BaAsO3 (P1) by r2SCAN -> low-frequency dielectric constant 9.7
CsNiCl3 (P63/mmc) by r2SCAN+U+rVV10 -> shortest Ni–Cl distance 2.42 Å, shortest Cs–Cl distance 3.56 Å
scheelite-type BaWO4 (I41/a), at 300 K by r2SCAN -> median phonon MFP for thermal transport 20 nm, κ-weighted median phonon speed 1.9 km/s, median lifetime of heat-carrying phonons 9.2 ps
GaRuSbO<sub>6</sub> (P4<sub>2</sub>nm) by r2SCAN and HSE06 -> 11 component of the elastic stiffness tensor in Voigt notation 293 GPa, 12 component of the elastic stiffness tensor in Voigt notation 196 GPa, 13 component of the elastic stiffness tensor in Voigt notation 161 GPa, 33 component of the elastic stiffness tensor in Voigt notation 492 GPa, 44 component of the elastic stiffness tensor in Voigt notation 124 GPa, 66 component of the elastic stiffness tensor in Voigt notation 217 GPa
CsMgCl3 (P63/mmc), at 300 K by r2SCAN+rVV10 -> κ<sub>L</sub>,a 0.66 W/m-K, b-axis lattice thermal conductivity 0.66 W/m-K, κ<sub>L</sub> along c 4.0 W/m-K
Hf<sub>2</sub>Pd<sub>2</sub>InSb (I-42d) by r2SCAN (remark: signs depend on the cell's orientation) -> piezoelectric coefficient d<sub>14</sub> -1.7 pC/N, piezoelectric coefficient d<sub>36</sub> -1.5 pC/N
SnTa2O6 (C2/m), electrons by HSE06 + SOC -> Seebeck coefficient S at T = 300 K and doping concentration 1e+18 cm⁻³ -589 μV/K, Seebeck coefficient S at T = 300 K and doping concentration 1e+19 cm⁻³ -392 μV/K, Seebeck coefficient S at T = 300 K and doping concentration 1e+20 cm⁻³ -208 μV/K, Seebeck coefficient S at T = 300 K and doping concentration 1e+21 cm⁻³ -62 μV/K
Ca<sub>9</sub>O<sub>2</sub>F<sub>14</sub> (P-3) by r2SCAN -> rms vibrational amplitude of calcium along a single axis at T = 0 K 0.047 Å, rms vibrational amplitude of oxygen along a single axis at T = 0 K 0.055 Å, rms vibrational amplitude of fluorine along a single axis at T = 0 K 0.064 Å
Na<sub>5</sub>Gd<sub>4</sub>Si<sub>4</sub>O<sub>16</sub>F (I-4) by r2SCAN and HSE06 -> optical dielectric constant 2.92, ionic permittivity 9.09, optical refractive index 1.71, birefringence Δn 0.010, sub-bandgap reflectance 0.069, electronic dipole polarizability 34.7 Å³ per formula unit
La<sub>2</sub>Hf<sub>2</sub>O<sub>7</sub> (Cmc2<sub>1</sub>) by r2SCAN -> frequency of the highest polar LO mode 786 1/cm
SrCu<sub>2</sub>GeSe<sub>4</sub> (Ama2), temperature: 300 K by r2SCAN -> median phonon MFP for thermal transport 31 nm, κ-weighted median phonon speed 2.0 km/s, median lifetime of heat-carrying phonons 14 ps
tetragonal Ru<sub>2</sub>Si<sub>3</sub> (P-4c2) by HSE06 + SOC -> intrinsic carrier concentration at 600 K 1.2e+16 per cm³, intrinsic carrier concentration at 900 K 4.1e+17 per cm³
Ca<sub>2</sub>P<sub>2</sub>S<sub>6</sub> (P2<sub>1</sub>/c), holes by r2SCAN + SOC -> (S²σ/τ)_max at T = 300 K 15 ×10¹⁰ W/(m K² s), (S²σ/τ)_max at T = 600 K 21 ×10¹⁰ W/(m K² s), (S²σ/τ)_max at T = 900 K 21 ×10¹⁰ W/(m K² s)
SrGa<sub>2</sub>S<sub>4</sub> (Cccm), electron carriers by r2SCAN + SOC -> Seebeck coefficient S at T = 600 K and doping concentration 1e+18 cm⁻³ -509 μV/K, Seebeck coefficient S at T = 600 K and doping concentration 1e+19 cm⁻³ -315 μV/K, Seebeck coefficient S at T = 600 K and doping concentration 1e+20 cm⁻³ -155 μV/K, Seebeck coefficient S at T = 600 K and doping concentration 1e+21 cm⁻³ -54 μV/K
SrSe<sub>2</sub>O<sub>5</sub> (P-1) by r2SCAN -> mean on-site interatomic force constant (IFC) for Sr 105 N/m, mean on-site interatomic force constant (IFC) for Se 539 N/m, mean on-site interatomic force constant (IFC) for O 224 N/m
Ti<sub>7</sub>TaN<sub>8</sub> (Fm-3m), temperature: 300 K by r2SCAN (remark: metallic, and in good metals electrons carry most of the heat; the lattice part leaves out scattering by electrons, so may be too high) -> electronic part of the thermal conductivity at 300 K derived from the electrical resistivity via the W–F law 35 W/m-K, lattice contribution to the thermal conductivity 19 W/m-K, κ<sub>lat</sub> without phonon-isotope scattering 21 W/m-K, lattice thermal conductivity at a grain size of 100 nm 11 W/m-K, thermal diffusivity of the lattice 5.8 mm²/s, C<sub>V</sub> per unit volume 3.22 MJ/(m³ K), heat-capacity-weighted relative anharmonic linewidth (% of phonon frequency) 1.2